DFT results

With r²SCAN+rVV10, we obtain for the (211) facet of Sn$_{3}$Ce$_{5}$ in I4/mcm, tetragonal an electron work function of 2.71 eV.
Calculations on Ba$_{2}$Ca$_{2}$P$_{2}$O$_{11}$Se in P2$_{1}$/c, monoclinic with r²SCAN yield a modulus of elasticity in shear of 14 GPa and a tensile modulus of 38 GPa.
With PBEsol, we obtain for A15 Nb$_{3}$Si in Pm-3n, cubic a magnetic moment per atom of 0.00 Bohr magnetons per atom.
Calculations on the (111) facet of PdTl$_{2}$Br$_{4}$ in P4/mmm, tetragonal with r²SCAN+rVV10 yield a surface formation energy of 0.20 J/m^2.
Calculations on GaCoV$_{6}$ in Pm-3, cubic with r²SCAN yield a modulus of elasticity in shear of 96 GPa and a tensile modulus of 250 GPa.
Calculations on scheelite-type lutetium vanadate with r²SCAN (on a learned potential's structures, which DFT didn't relax again where its forces were small, with any size correction from that potential's own relaxations) yield an E$_{m}$ (Cu_i, lowest-barrier path) of 1.353 eV.
Calculations on Ti4CuAg in P4/mmm with revTPSS yield a magnetic moment per atom of 0.00 Bohr magnetons per atom.
Calculations on 1T-cobalt ditelluride with r²SCAN+rVV10 yield a modulus of elasticity in shear of 25 GPa and a tensile modulus of 65 GPa.